We ran r2SCAN+rVV10 on the band of the C-C stretch of CH bonded to two C and Pt (mixed with the bend of CH bonded to two C and Pt; the higher in wavenumber of 2 such; one mode per cell) at the reacting site after the step Pt(MeCp)Me3 → C9H15Pt* + H* (Pt(MeCp)Me3 dissociates at a C-H bond of the ring's methyl) on Ir(111)-(2×2)-O (fcc hollow, 1/4 ML) (1.0 nm² supercell) (remark: such values missed their lab check in r2SCAN+rVV10; the product may have lower forms) and found that its ω_harm is 1495 1/cm and its harmonic wavenumber with deuterium substituted for hydrogen is 1448 1/cm.
When the band of the Si-O stretch of OH bonded to Si (the higher in wavenumber of 2 such; one mode per cell) at the reacting site after the step O-Ru(C5H5)(CO)2* + H2O → O-Ru(OH)(CO)2* + CpH (earlier: RuCpEt(CO)2 binds at O-H and loses Et as C2H6) on OH-terminated α-cristobalite SiO2(101) with 4.9 single Si-OH groups per nm² (1.6 nm² supercell) is calculated with DFT-PBEsol (remark: such values missed their lab check in r2SCAN+rVV10; the product may have lower forms), the ω_harm is 953 1/cm.
We ran PBEsol at r2SCAN's lattice on the N interstitial in zinc-blende gallium arsenide in F-43m (charge -1, Cs symmetry, local vibrational mode: the highest of 3) and found that its harmonic wavenumber for a supercell of 64 lattice sites with single-k-point sampling is 780 1/cm.
We ran r2SCAN+rVV10 on the band of the antisymmetric N-H stretch of weakly hydrogen-bonded NH2 bonded to Si (one mode per cell) at the reacting site before the step N-H* + SiHCl3 → N-SiHCl2* + HCl on β-Si3N4(0001) with 6.0 NH2/nm² and 6.0 NH/nm² (1.5 nm² supercell) (remark: such values missed their lab check in r2SCAN+rVV10) and found that its ω_harm is 3601 1/cm and its harmonic wavenumber with deuterium substituted for hydrogen is 2654 1/cm.
When the band of the O-H stretch of OH bonded to two Hf (one mode per cell) at the reacting site after the step O-H* + MoO2Cl2 → O-MoO2Cl* + HCl on hydroxylated m-HfO2(001) (7.6 μ-OH per nm²) (1.1 nm² supercell) is calculated with r2SCAN+rVV10 (remark: such values missed their lab check in r2SCAN+rVV10; the product may have lower forms), the ω_harm is 3833 1/cm, the anharmonic wavenumber ν̃_anh (Morse approximation) is 3646 1/cm and the harmonic wavenumber with deuterium substituted for hydrogen is 2791 1/cm.
We ran rev-vdW-DF2 on the band of the C-H stretch of CH2 bonded to C and N (mixed with the symmetric C-H stretch of CH3 bonded to N; the lower in wavenumber of 2 such; 3 modes per cell) at the reacting site after the step Si-H* + Hf(NEtMe)4 → Si-Hf(NEtMe)3* + HNEtMe on hydrogen-covered (100) face of Si0.5Ge0.5 (2×1 phase, one H bound to each dimer atom) (1.2 nm² supercell) (remark: one random arrangement of the alloy; the product may have lower forms) and found that its intensity-weighted average harmonic wavenumber is 2868 1/cm.
We ran DFT-PBEsol on the band of the antisymmetric C-H stretch of CH3 bonded to C (2 modes per cell) at the reacting site after the step Ge-H* + Hf(NEtMe)4 → Ge-NEtMe* + HfH(NEtMe)3 on H-passivated Ge(100)-2×1 surface made up of H–Ge–Ge–H dimers (1.3 nm² supercell) (remark: the product may have lower forms) and found that its intensity-weighted average harmonic wavenumber is 3031 1/cm.
We ran rev-vdW-DF2 on the band of the Si-O stretch of O bonded to Ga and Si (mixed with the Ga-O stretch of O bonded to Ga and Si; 2 modes per cell) at the reacting site after the step O-H* + O-SiMe2(NMe2)* → (O)2SiMe2* + HNMe2 (earlier: SiMe2(NMe2)2 binds at O-H and loses NMe2 as HNMe2) on InGaZnO4 (amorphous, surface OH: 6.9 nm⁻²) (1.2 nm² supercell) (remark: such values missed their lab check in r2SCAN+rVV10; one small patch, and a learned potential made the glass; the product may have lower forms) and found that its intensity-weighted average harmonic wavenumber is 912 1/cm.
When the band of the bend of CH bonded to two C (mixed with the bend of CH bonded to two C and Ru; bend of CH bonded to two C and Cu; one mode per cell) at the reacting site after the step RuCp2 → Ru(C5H5)* + C5H5* on clean Cu(111) surface (0.9 nm² supercell) is calculated with rev-vdW-DF2 (remark: such values missed their lab check in r2SCAN+rVV10; the product may have lower forms), the ω_harm is 838 1/cm.
We ran DFT-r2SCAN on a Na dopant on a Ga site in wurtzite gallium nitride (charge -1, Cs but nearly C3v symmetry, local vibrational mode: the 4th highest of 8, mostly of atoms other than the defect's Na) (remark: a nearby empty level may soften the modes too much; may lie within the host's longitudinal optical band) and found that its harmonic vibrational wavenumber is 750 1/cm.
We ran RPBE at r2SCAN's lattice on the H interstitial neighboring a C-on-Si antisite in zinc-blende silicon carbide (3C polytype, charge +1, C3v symmetry, local vibrational mode: the highest of 4, mainly a stretch of C-H) and found that its harmonic wavenumber for a supercell of 90 lattice sites with single-k-point sampling is 2950 1/cm.
We ran HSE06 at r2SCAN's lattice on interstitial O next to interstitial O in monoclinic ZrO2 in P21/c (charge -2, C1 symmetry, local vibrational mode: the only one, mainly a stretch of O-O) (remark: its lab check passed, but had no case like this) and found that its harmonic vibrational wavenumber is 1034 1/cm.
We ran RPBE at r2SCAN's lattice on a Si dopant on a Zn site neighboring a N dopant on an O site in B4 zinc oxide (charge +1, Cs symmetry, local vibrational mode: the highest of 10, shared by the defect's N and Si) (remark: its lab check passed, but had no case like this) and found that its harmonic vibrational wavenumber is 929 1/cm.
When a gain peak (mostly the antisymmetric deformation of CH3 bonded to Si) in the infrared difference spectrum (after less before, reacting groups only, field normal to the surface, 20 cm-1 line width) of the step O-H* + SiMe3(NMe2) → O-SiMe3* + HNMe2 on TiN(111) with a full layer of O on the sites of the next N layer and H on one O in three (0.9 nm² supercell) is calculated with r2SCAN+rVV10 (remark: such values missed their lab check in r2SCAN+rVV10; an idealized termination; the product may have lower forms), the ω_harm is 1467 1/cm.
When the band of the O-H stretch of hydrogen-bonded OH bonded to two Al (2 modes per cell) at the reacting site before the step O-H* + Ru(EtCp)2 → O-Ru(EtCp)* + EtCpH on OH-terminated α-Al2O3(0001) with 15.3 bridging OH nm⁻² (1.4 nm² supercell) is calculated with rev-vdW-DF2 (remark: such values missed their lab check in r2SCAN+rVV10), the intensity-weighted average harmonic wavenumber is 3428 1/cm.
We ran PBEsol at r2SCAN's lattice on N on O's site next to interstitial H in alpha-SnO in P4/nmm (charge 0, C1 but nearly Cs symmetry, local vibrational mode: the 2nd highest of 4, a bend or wag of H across its bond to N) and found that its harmonic vibrational wavenumber is 992 1/cm.
When the band of the bend of CH bonded to two C and Ru (the 6th highest in wavenumber of 6 such; 3 modes per cell) at the reacting site after the step RuCp2 → Ru(C5H5)* + C5H5* on clean Al(111) surface (1.1 nm² supercell) is calculated with rev-vdW-DF2 (remark: such values missed their lab check in r2SCAN+rVV10; the product may have lower forms), the intensity-weighted average harmonic wavenumber is 769 1/cm.
We ran RPBE at r2SCAN's lattice on the H interstitial neighboring a F dopant on an O site in C-type scandia (charge -1, C1 symmetry, local vibrational mode: the highest of 3) and found that its harmonic wavenumber for a supercell of 80 lattice sites with single-k-point sampling is 1404 1/cm.
We ran HSE06 at r2SCAN's lattice on a Si dopant on an Y site neighboring a Hf dopant on an Y site in cubic yttria (charge 0, C1 symmetry, local vibrational mode: the highest of 3) (remark: its lab check passed, but had no case like this) and found that its harmonic vibrational wavenumber is 762 1/cm.
We ran r2SCAN+rVV10 on the band of the bend of CH bonded to two C and Ru (the 2nd highest in wavenumber of 6 such; one mode per cell) at the reacting site after the step RuCp2 → C10H9Ru* + H* (RuCp2 dissociates at a C-H bond of a ring) on clean Ru(0001) surface (1.0 nm² supercell) (remark: such values missed their lab check in r2SCAN+rVV10; the product may have lower forms) and found that its ω_harm is 1270 1/cm and its harmonic wavenumber with deuterium substituted for hydrogen is 996 1/cm.
When the band of the Hf-O stretch of OH bonded to Hf and two La (mixed with the skeletal bend at La bonded to eight O; one mode per cell) at the reacting site before the step O-HfCl3* + H2O → O-HfCl2(OH)* + HCl (earlier: HfCl4 binds at O-H and loses Cl as HCl) on hydroxylated (0001) face of La2O3 in the hexagonal phase with an areal density of 10.0 OH per nm² (1.2 nm² supercell) is calculated with DFT-PBEsol (remark: such values missed their lab check in r2SCAN+rVV10; one of several forms of this termination), the ω_harm is 511 1/cm.
We ran rev-vdW-DF2 on the band of the C-C stretch of CH2 bonded to C and Si (mixed with the rock of CH3 bonded to C; wag of CH2 bonded to C and Si; the higher in wavenumber of 2 such; one mode per cell) at the reacting site after the step Si-H* + Si(nPr)Cl3 → Si-Si(nPr)Cl2* + HCl on Si(100)-(2×1), with one H on each dimer atom (1.2 nm² cell) (remark: the product may have lower forms) and found that its ω_harm is 1050 1/cm.
When Cl on O's site next to interstitial H in Cu2O in Pn-3m (charge -2, C1 symmetry, local vibrational mode: the 3rd highest of 3) is calculated with DFT-r2SCAN (remark: the structure may be metastable in r2SCAN), the harmonic vibrational wavenumber is 917 1/cm.
When a N dopant on a S site neighboring a Cl dopant on a S site in 2H-molybdenum disulphide (2H polytype, at the measured lattice, charge -1, Cs symmetry, local vibrational mode: the 2nd highest of 4) is calculated with DFT-r2SCAN, the harmonic vibrational wavenumber is 580 1/cm and the harmonic vibrational frequency with the defect's ¹⁴N replaced by ¹⁵N is 562 1/cm.